Computed values

With DFT-r2SCAN, we obtain for the (10-10) BaBe3O4 surface (space group P-62c) a surface energy of 1.2 J m⁻². With HSE06+D3, we obtain for galena (PbS) a formation energy of -0.6 eV/atom. In experiments on it, the formation enthalpy is -100 kJ/mol (298 K). With r2SCAN+rVV10, we obtain for CuC3N7H4 (space group P-1) a net magnetic moment μ of 0.0 μB per atom. With HSE06, as a correction to r2SCAN, we obtain for the (100) γ-Ca2GeO4 surface (against: SiC) a HSE06 ionization potential of 5.63 eV and a HSE06 electron affinity of 0.17 eV.